DFT results

compound; symmetry; system; method; remark; result
Zr2GeSiO8; I-4; -2.4% uniaxial strain along [001]; rigid-ion Morse (force field); -; "energy relative to the unstrained cell 6.875 meV/atom; uniaxial stress, positive in tension -9.254 GPa"
orthorhombic ordered SnS0.75Se0.25; Imm2; uniaxially strained by -3% along [100], zero transverse strain; rev-vdW-DF2; -; "energy relative to the unstrained cell 6.542 meV/atom; uniaxial stress, positive in tension -2.796 GPa"
orthorhombic RbAuO2; Cmcm; (001) in-plane biaxial strain of +0.8%; DFT-PBEsol; -; "energy relative to the unstrained cell 0.375 meV/atom; mean in-plane stress, positive in tension 0.442 GPa"
NaCl-type NaBr; -; uniaxially strained by +3% along [001], zero transverse strain; DFT-PBE; -; "energy relative to the unstrained cell 1.959 meV/atom; uniaxial stress, positive in tension 0.982 GPa"
orthorhombic ordered Ta0.5Nb0.5P; Imm2; (010) in-plane biaxial strain of -1%; DFT-PBEsol; -; "energy relative to the unstrained cell 3.432 meV/atom; mean in-plane stress, positive in tension -3.399 GPa"
monoclinic Si3C2; Cm; uniaxially strained by -0.8% along [010]; MEAM (force field); -; "energy relative to the unstrained cell -1.691 meV/atom; uniaxial stress, positive in tension -5.883 GPa"
trigonal InGa2SbBi2; P3m1; +1.5% biaxial strain in (0001), no Poisson relaxation; PET-OMAD-S (machine-learned potential); -; "energy relative to the unstrained cell 4.209 meV/atom; mean in-plane stress, positive in tension 1.344 GPa"
Cu2ZnSnS3Se; P1; +3.6% uniaxial strain along [010], other dimensions held; PET-MAD-S 1.6 (machine-learned potential); -; "energy relative to the unstrained cell 7.306 meV/atom; uniaxial stress, positive in tension 3.104 GPa"
SrCaZrTiO6; I-4; +2% uniaxial strain along [100], other dimensions held; DFT (LDA); -; "energy relative to the unstrained cell 4.104 meV/atom; uniaxial stress, positive in tension 5.344 GPa"
rhombohedral In4GaP3Sb2; R3m; (0001) in-plane biaxial strain of +0.75%; DFT-PBEsol; -; "energy relative to the unstrained cell 1.007 meV/atom; mean in-plane stress, positive in tension 0.795 GPa"
rhombohedral MgZnSn2O6; R3; (0001) in-plane biaxial strain of -2.4%; DFT-PBEsol; -; "energy relative to the unstrained cell 15.82 meV/atom; mean in-plane stress, positive in tension -9.054 GPa"
PbSnO3; Amm2; +2.25% biaxial strain in the (010) plane; DFT (LDA); -; "energy relative to the unstrained cell 10.31 meV/atom; mean in-plane stress, positive in tension 5.279 GPa"
monoclinic CuCrHfSe4; P2/m; uniaxially strained by +1% along [001]; PET-OMat-S (machine-learned potential); -; "energy relative to the unstrained cell 0.334 meV/atom; uniaxial stress, positive in tension 0.549 GPa"
δ-MoN; P63mc; +1% biaxial strain in the (0001) plane; MACE-MPA-0 (machine-learned potential); -; "energy relative to the unstrained cell 3.121 meV/atom; mean in-plane stress, positive in tension 4.871 GPa"
hexagonal Zr4CdAlC2; P-6m2; (0001) in-plane biaxial strain of +1.5%; PET-OMAD-S (machine-learned potential); -; "energy relative to the unstrained cell 5.631 meV/atom; mean in-plane stress, positive in tension 3.414 GPa"
gamma-TiCu; -; (001) in-plane biaxial strain of +2.25%; PET-OMAD-S (machine-learned potential); -; "energy relative to the unstrained cell 8.970 meV/atom; mean in-plane stress, positive in tension 4.588 GPa"
monoclinic Ge2Bi2Te5; Cm; uniaxially strained by -3% along [010]; SevenNet-l3i5 (machine-learned potential); -; "energy relative to the unstrained cell 9.889 meV/atom; uniaxial stress, positive in tension -3.236 GPa"
tetragonal BaIn2; P4/nmm; uniaxially strained by -4.5% along [110]; PBE+D3; doubtful; energy relative to the unstrained cell 9.016 meV/atom
wurtzite CuCl; P63mc; uniaxially strained by -3% along [11-20], zero transverse strain; GFN1-xTB (tight binding); -; "energy relative to the unstrained cell 4.457 meV/atom; uniaxial stress, positive in tension -2.283 GPa"
monoclinic Ce2Pt2CdPb; Cm; +4.5% biaxial strain in (001), no Poisson relaxation; MACE-MPA-0 (machine-learned potential); -; "energy relative to the unstrained cell 39.80 meV/atom; mean in-plane stress, positive in tension 4.971 GPa"
ScAlN2; P4/mmm; -0.8% biaxial strain in the (110) plane; DFT-PBE; -; "energy relative to the unstrained cell 1.886 meV/atom; mean in-plane stress, positive in tension -3.589 GPa"
cubic BaTiO3; -; uniaxially strained by +1% along [110], zero transverse strain; PET-MAD-S 1.6 (machine-learned potential); -; "energy relative to the unstrained cell 1.283 meV/atom; uniaxial stress, positive in tension 3.188 GPa"
HfPtS2Te2; -; sheet, +3% uniaxial strain in its plane, at right angles to a shortest lattice vector, other dimensions held; DFT-PBEsol; -; "energy relative to the unstrained cell 3.506 meV/atom; uniaxial stress, positive in tension 1.087 N/m"
GeBi2S2Te2; -; nanosheet, in-plane uniaxial ε = +3.2%, ⊥ shortest lattice translation; DFT-PBE; -; "energy relative to the unstrained cell 3.935 meV/atom; uniaxial stress, positive in tension 1.836 N/m"